LiSn2N3 (space group Cmc21) / DFT-HSE06 / volume: 14.0 Å³ per atom
Ti2FeRh2Sn2 (space group R3m) / DFT-r2SCAN / volume: 16.8 Å³ per atom